In experiments on Mo3Ge (Pm-3n), the density is 9.7 g/cm³ (cubic). According to r2SCAN, A15 Mo3Ge (Pm-3n) has a D_calc of 9.96 g/cc, an E_compound − E_competing phases of -85 meV/atom, an E_coh per atom of 5.35 eV atom⁻¹ and a total density of states (TDOS) at E_F of 0.46 per eV per atom.
At the r2SCAN level, LiAg2PS4 (I-42m) shows a D_calc of 3.73 g/cc, an E_compound − E_competing phases of 14 meV/atom and an E_coh per atom of 3.33 eV atom⁻¹.
At the r2SCAN level, CoNi6Pd (P4/mmm) shows a D_calc of 9.62 g/cc and an E_coh per atom of 4.55 eV atom⁻¹.
At the r2SCAN level, NaCuF4 (C2/m) shows a D_calc of 3.59 g/cc, an E_compound − E_competing phases of 40 meV/atom and an E_coh per atom of 3.52 eV atom⁻¹.